Computed values

Rb2MoOCl5 (No. 107) (on the lattice of Cs2MoOCl5) was studied in DFT-HSE06, where its calculated bandgap energy equals 2.73 eV. Nb3VO8F4 (No. 25) was studied in DFT-HSE06, where its calculated bandgap energy equals 3.19 eV. Within r2SCAN0, Cd7S2Se2Te3 (No. 160) is found to have a calculated bandgap energy of 1.78 eV. MgIrRuFeC (Pmmm) was studied in DFT-HSE06 (remark: not the ground state), where its calculated bandgap energy equals 0.00 eV.